Crystal; Symmetry; System; experiment; Method; net magnetic moment μ [μB/atom]
strontium iron germanide (SrFe9Ge4); I4/mcm, no. 140; -; -; PBE; 1.27
rubidium nickel chromium fluoride (RbNiCrF6); Imma, no. 74; -; -; r2SCAN; 0.00
calcium lead vanadium oxide (Ca2PbV2O8); R3m, no. 160; -; -; PBE+U; 0.00
rock-salt gadolinium(III) nitride; -; -4.5% biaxial strain in the (001) plane, other dimensions held; unstrained GdN (Fm-3m): saturation moment per atom = 3.3 μB (0 K); PBEsol; 3.49
gadolinium cobalt nickel silicide (Gd2Co2NiSi5); C2/c, no. 15; -; -; PBE+U; 0.00
cadmium manganese telluride (CdMnTe2); Cm, no. 8; +3.6% uniaxial strain along [010]; -; PBEsol; 0.00
Pt-Ni-Al compound Pt3Ni3Al2; Pmmm, no. 47; +1.6% biaxial strain in the (001) plane; -; PBE; 0.17
tungsten tantalum rhenium sulfide (W2TaReS8); P-6m2, no. 187; -; -; optB88-vdW; 0.02